Calculated properties

Formula & Case & Theory & Remark & q$_{Bader}$(ads) [e] & ΔΦ$_{ads}$ [eV] & Highest-frequency harmonic mode of the adsorbate [1/cm] \\
\hline
RhH(CO)$_{4}$(ads) on CO-precovered Rh(111) with a CO areal density of 6.0 × 10^14 cm⁻² & simulation cell of 1.01 nm² in the surface plane & rev-vdW-DF2 & a ligand is bound by another atom than usual; an adsorbed state may be short-lived; it may split as it lands & -0.42 & -0.36 & 2069 \\